2H-tantalum diselenide, ε_[1-100] = +1.2%, uniaxial by rVV10 -> density of states within about 0.2 eV of the Fermi energy 0.871 states/eV per atom, strain-induced change in total energy 1.272 meV/atom, tension-positive uniaxial stress 1.487 GPa
SrAg2SnSe4 [I-42m] by PBEsol+D3(BJ) -> density of states within about 0.2 eV of the Fermi energy 0.042 states/eV per atom
rhombohedral Li2CaAg2As2 [R-3m, #166], ε_[0001] = +1.5%, uniaxial by DFT-LDA -> density of states within about 0.2 eV of the Fermi energy 0.121 states/eV per atom
tetragonal FeCo2Pd [P4/mmm, #123], at the lattice parameters of FeCo2Ni by GGA-PBEsol (remark: doubtful) -> density of states within about 0.2 eV of the Fermi energy 0.950 states/eV per atom, spin polarization ratio near the Fermi energy -36.78 %
Al2Ga2N3As [P3m1], -1.2% uniaxial strain along [0001] by OFR2 -> density of states within about 0.2 eV of the Fermi energy 0.099 states/eV per atom, strain-induced change in total energy 1.526 meV/atom, tension-positive uniaxial stress -2.459 GPa
orthorhombic MnRuZn4 [Immm, #71] by optB88-vdW (remark: not the ground state) -> density of states within about 0.2 eV of the Fermi energy 0.383 states/eV per atom, spin polarization ratio near the Fermi energy -12.71 %, largest local spin magnetic moment μ_spin 3.501 μB
tetragonal PdAl3Bi3 [I4mm, #107], at the lattice parameters of PdIn3Bi3 by HSE (remark: doubtful: a control may not isolate what it is meant to, or may not be quite as described) -> density of states within about 0.2 eV of the Fermi energy 0.442 states/eV per atom
orthorhombic Zr3NbTi2Ge4 [Amm2, #38] by r2SCAN-L -> density of states within about 0.2 eV of the Fermi energy 0.813 states/eV per atom
Ni3Te4 [C2/m] by GGA-PBEsol -> density of states within about 0.2 eV of the Fermi energy 0.563 states/eV per atom
tetragonal MnNbZn6 [P4/mmm, #123] by r²SCAN -> density of states within about 0.2 eV of the Fermi energy 0.367 states/eV per atom, spin polarization ratio near the Fermi energy -18.38 %, largest local spin magnetic moment μ_spin 3.568 μB
hexagonal titanium diselenide [P63mc, #186] by MS1 -> density of states within about 0.2 eV of the Fermi energy 0.233 states/eV per atom
W3NbAl2N2 [P3m1] by rSCAN -> density of states within about 0.2 eV of the Fermi energy 0.616 states/eV per atom
tetragonal Ca2Pd3AgSn4 [P-4m2, #115] by GGA-PBEsol (remark: doubtful: the k-mesh, or the interpolation on it, may be too coarse) -> density of states within about 0.2 eV of the Fermi energy 0.439 states/eV per atom
trigonal Ta2CuCS2 [P3m1, #156] by OFR2 -> density of states within about 0.2 eV of the Fermi energy 0.237 states/eV per atom
tetragonal TiVO4 [I-4m2, #119], +0.75% equibiaxial strain in (001) by GGA-PBEsol -> density of states within about 0.2 eV of the Fermi energy 0.519 states/eV per atom, spin polarization ratio near the Fermi energy 88.49 %, largest local spin magnetic moment μ_spin 0.887 μB, strain-induced change in total energy 1.056 meV/atom, mean biaxial stress (tension positive) 2.282 GPa
orthorhombic Mo3Au5 [Pmm2, #25], at the lattice parameters of Mo3Pd5 by r²SCAN -> density of states within about 0.2 eV of the Fermi energy 0.516 states/eV per atom